Computed values

## CsCl-type TiCo, +4.5% shear strain between [001] and [110]
r²SCAN+rVV10 results
magnetic moment: 0.4 μB per atom

## Ba$_2$CuNiO$_4$ [C2/m], -2% biaxial strain in the (001) plane
TASK results
magnetic moment: 0.1 μB per atom